Calculated properties

Formula	Space group	System	Functional	Remark	Maximum zone-center phonon frequency (no LO-TO splitting) [cm^-1]
orthorhombic Hg4ZnSe2Te3	Imm2	+3% shear deformation between [001] and [010]	r2SCAN	without LO-TO splitting	180